Compound	Symmetry	Method	F_vib(50 K) [meV atom⁻¹]	F_vib(100 K) [meV atom⁻¹]	F_vib(200 K) [meV atom⁻¹]	F_vib(298 K) [meV atom⁻¹]	F_vib(600 K) [meV atom⁻¹]	F_vib(1000 K) [meV atom⁻¹]
BiScSe₃	R3m	r2SCAN+rVV10	24	18	-6	-42	-195	-457